First-principles data

1. HfS$_{2}$Cl$_{2}$, I$_{\mathrm{Cl}}$ in a sheet, 1 in 12: PBEsol E$_{vac}$ − E$_{CBM}$ 4.3 eV